First-principles data

r2SCAN+rVV10 shifted to the HSE06 gap gives triclinic C12H16FeN6O2S2 (P-1) a n (λ = 589 nm, E at 38° to a) of 1.76, an index of refraction at 589 nm for light polarized 32° from the c-axis of 2.06 and a principal refractive index at 589 nm (32° from b) of 2.22.